La substituting for Ba in rock-salt BaS (Fm-3m) (25% La) was studied in HSE06 (remark: doubtful), where its total spin moment per cell equals 0.250 Bohr magnetons and its largest on-site spin moment equals 0.081 Bohr magnetons.